Computed values

Al₄AsP₃O₁₆ in I4̄
functional: DFT (PBEsol)
remark: doubtful: it includes the strain energy of another functional's geometry
mixing energy relative to AlAsO₄ and AlPO₄ in the I4̄ structure: 2.098 meV atom⁻¹